DFT results

Calculations on the etch step (*Si)GeCl3 + *Si-Cl → *Si-*Si + GeCl4(g), where the two that stay were already bonded before the step (GeCl4 leaving, with a neighbour's Cl; once the site has reacted with 2 HCl) on (100) surface of Si0.5Ge0.5 in the 2×1 reconstruction with one Cl at each end of every dimer (Ge site with initial Ge-Cl bond lengths of 2.15, 2.15 and 2.15 Å and Ge-Si of 2.43 Å, cleavage of the 2.43 Å bond, 1.22 nm² surface cell) with r²SCAN+rVV10 (remark: includes the strain of a crowded layer; one random arrangement of the alloy) yield a Ge-Cl distance at the transition state (a bond that the reaction forms) of 2.41 Å, a silicon–chlorine separation in the transition state for the bond that breaks of 2.24 Å and a germanium–silicon separation in the transition state for the bond that breaks of 4.09 Å.